First-principles data

At the HSE06 level, a neutral O self-interstitial (O$_{\mathrm{i}}$) in Mg$_4$SnSiO$_8$ (C2/m) (28 atoms/cell) shows a greatest distance moved by any host atom of 0.491 Å.
According to r²SCAN, a neutral In self-interstitial (In$_{\mathrm{i}}$) in MgAu$_6$In (P$\bar{6}$m2) (24 atoms/cell) has a greatest distance moved by any host atom of 2.437 Å.
According to r²SCAN, a neutral Bi self-interstitial (Bi$_{\mathrm{i}}$) in Na$_2$LaBiTe$_4$ (P2/m) (32 atoms/cell) has a greatest distance moved by any host atom of 1.363 Å.
According to r²SCAN, neutral H at an interstitial site (H$_{\mathrm{i}}$) in TiSi$_2$C$_3$ (P3m1) (54 atoms/cell) has a greatest distance moved by any host atom of 0.135 Å.
According to r²SCAN, a neutral Pd vacancy in MnPdP (P4/nmm) (24-atom cell) has a greatest distance moved by any host atom of 0.093 Å.
According to r²SCAN, a neutral O interstitial in Y3ZnAl2 (P4/mmm) (24-atom cell) has a greatest distance moved by any host atom of 0.062 Å.
At the r²SCAN level, a neutral B interstitial in WRh7 (Fm-3m) (32-atom cell) shows a greatest distance moved by any host atom of 0.106 Å.
According to PBEsol, a neutral H interstitial in Cs5F4Cl (C2/m) (30-atom cell) has a greatest distance moved by any host atom of 1.688 Å.
According to r²SCAN, neutral O at an interstitial site (O$_{\mathrm{i}}$) in HfTa$_5$W$_6$ (C2/m) (24 atoms/cell) has a greatest distance moved by any host atom of 0.301 Å.
At the r²SCAN level, a neutral Ag-on-Pd antisite (AgPd) (site 4 of 4) in PtPd$_9$Ag$_2$ (P4/mmm) (24 atoms/cell) shows a greatest distance moved by any host atom of 0.038 Å.
According to r²SCAN, a neutral Na self-interstitial (Na$_{\mathrm{i}}$) in Na$_2$MoF$_6$ (P$\bar{3}$1m) (27 atoms/cell) has a greatest distance moved by any host atom of 1.957 Å.
At the r²SCAN level, neutral O at an interstitial site (O$_{\mathrm{i}}$) in Y$_7$Rh$_3$ (P6$_3$mc) (40 atoms/cell) shows a greatest distance moved by any host atom of 0.139 Å.